Calculated properties

crystal, space group, system, functional, work function [eV]
Hf3IrAl3Si2, P-62m, "(10-10) surface, 11.3 Å film", PBEsol, 3.71
Fe8Sn, I4/mmm, "(001) slab, 5.3 Å thick layer", r2SCAN, 4.63